First-principles data

GGA-PBE predicts that the (10-10) w-BN surface (13.3 Å thick film) has a mean nearest-neighbour (NN) spacing of 1.524 Å, a film thickness (nucleus to nucleus) of 11.69 Å and a minimum atomic pair distance r_min of 1.393 Å. r²SCAN gives the (010) Al5PAs3Sb surface (Cm, #8) (8.1 Å thick film) a mean nearest-neighbour (NN) spacing of 2.417 Å, a film thickness (nucleus to nucleus) of 7.128 Å and a minimum atomic pair distance r_min of 2.317 Å.